Computed values

Q: What does CCSD(T)//ωB97X-D3(BJ) give for the gas-phase dissociative electron attachment e⁻ + GeCl3(OMe) → GeCl2(OMe) + Cl⁻ (remark: not checked against measurements)?
A: The 0 K thermochemical threshold energy is 0.42 eV.

Task: estimate the rev-vdW-DF2 result for RhCl(PF3)2 on the (211) surface of rhodium precovered with 7.9 CH3 species per nm² (cell cross-section 1.78 nm^2) (remark: this method missed its lab check on clean surfaces; the layer rearranges into a higher form than its reference, and a lower one may exist; a pose with a barely broken bond is lower; an adsorbed state may be short-lived; a bond is so stretched that an adsorbate may be little more than its pieces; it may split as it lands; the search may have missed a lower arrangement of the layer).
Answer: change in adsorption energy relative to the clean surface (positive = weaker binding) 3.29 eV

Task: estimate the r²SCAN+rVV10 result for the band of the symmetric N-H stretch of hydrogen-bonded NH2 bonded to Si (one mode per cell) at the reacting site after the step N-H* + HfCl4 → N-HfCl3* + HCl on β-Si3N4(10-10) functionalized with NH2 at 4.5/nm² and NH at 4.5/nm² (supercell cross-section 1.3 nm²) (remark: such values missed their lab check in r2SCAN+rVV10; the product may have lower forms; rough for a hydrogen-bonded group).
Answer: Morse estimate of the anharmonic vibrational wave number 3289 cm-1

Task: estimate the BEEF-vdW on rescaled rev-vdW-DF2 geometries result for outward sulfur transport at the MoSi2(112) surface (tetragonal phase, Si termination) (sulfur at 1.2 atoms per nm², moving from its lowest energy minimum at depths of 2.15 to 4.3 Å to its lowest at depths up to 2.15 Å) (remark: not checked against measurements; metastable, as a structure with a displaced host atom lies over 1 eV lower; the saddle leads to a state with a displaced host atom; not the effective barrier, as the route passes a lower minimum that would trap the atom).
Answer: saddle-point energy relative to the initial site, ZPE not included 0.91 eV

Task: estimate the r²SCAN on r²SCAN+rVV10 geometries result for a surface Mo atom (bonded to 10 Mo, and to O, W and Cl of the adsorbate; level with the adsorbate-free surface's top heavy atom; one of 2 alike) beside intact adsorbed WOCl4 on bare Mo(110) (coverage 0.89 per nm²) (remark: partly dissociated, with a bond stretched by over 18%; at best metastable, as a reacted form is lower).
Answer: Bader atomic charge q(Mo) in the electronic ground state 0.32 e, Mo Bader charge (core-hole state, incl. hole charge) -0.14 e and spread of initial-state Mo 3d5/2 binding-energy shifts over like sites (maximum minus minimum) 0.20 eV

Task: estimate the PBE0-D3(BJ)/SMD//B3LYP-D4 result for the aqueous Si-O bond cleavage by the HF + H3O⁺ pair in the silylated oxide or low-k film cluster model Si(CH2CH2CF3)(CH3)2-OSiH3 (with 3 extra waters treated explicitly, 1 mol L⁻¹ preassembled etchant, direct pathway involving no adduct) (remark: this method missed its lab check).
Answer: reactant-complex free energy at 25 °C, referenced to the free reactants 28.1 kJ/mol, G_rel of the TS (Si–F formation + Si–O scission + 3 H transfers, 25 °C, zero at isolated reactants) 89.1 kJ/mol and G(product complex) − G(separated reactants) at 25 °C 15.7 kJ/mol

Task: estimate the HSE06 + Boltzmann transport with a constant relaxation time result for Nb7B4C4 in Immm (r2SCAN structure, axes a < b < c) (remark: the same calculation in r2SCAN missed its lab check on Hall coefficients for a constant mean free path; so anisotropic that a polycrystal's value can lie far from the mean).
Answer: initial slope dρ_H/dB of the ordinary Hall resistivity for B ∥ a at 295 K (negative if electron-like) -5.92 ×10⁻¹⁰ m³/C, low-field ordinary Hall constant at 295 K for a field applied along the b direction (positive if hole-like) -6.38 ×10⁻¹⁰ m³/C, ordinary weak-field Hall coefficient at 295 K with the field along the c axis (negative for electron-like carriers) -4.27 ×10⁻¹⁰ m³/C and ordinary Hall coefficient R_0 in the weak-field limit at 295 K, averaged over directions (negative for electron-like carriers) -5.52 ×10⁻¹⁰ m³/C

Q: What does r²SCAN + T-matrix and Boltzmann transport give for interstitial Cu in monoclinic HfO2 in P21/c (charge +1, no free-carrier scattering, 1e20 defects/cm³, averaged over directions) (remark: this method missed its lab check on dopants that give free carriers; the defect's scattering is probably a little low; the host's anharmonic force constants fit less well than usual)?
A: The lattice thermal conductivity at 300 K with a boundary scattering length of 20 nm is 4.91 W/m·K, the lattice thermal conductivity at 300 K with a boundary scattering length of 100 nm is 7.41 W/m·K and the lattice thermal conductivity at 300 K with a boundary scattering length of 1000 nm is 10.1 W/m·K.